Computed values

crystal & case & method & remark & ¹⁷O quadrupole coupling constant (C_Q) [MHz] & quadrupolar asymmetry parameter η_Q \\
\hline
amorphous InGaZnO4 of low density (4.75 g/cm³) & O atom (bonded to 1 In, 1 Ga and 1 Zn at 1.85 to 2.05 Å), defect-free, quenched sample 6 & DFT-r2SCAN & such values missed their lab check; a learned potential made the glass & 5.07 & 0.50 \\